First-principles data

r2SCAN+D3(BJ) gives a Mg5Se4Te(100) slab (space group I-4m2) (8.6 Å film) an E_vac − E_VBM of 5.80 eV. HSE gives a S atom occupying a Cl lattice site (SCl) (site 2 of 2) in Fr2AsCl5 (space group I4mm) (1 in 20) a substitutional energy of 2.39 eV. PET-OMat-S (machine-learned potential) gives the (10-10) surface of CoPt5 (space group P-62m) (16.4 Å film) a surface energy of 2.01 J/m^2. r²SCAN predicts that an orthorhombic PtSi(110) slab (space group Pnma) (4.5 Å film) has a surface energy of 1.53 J/m^2.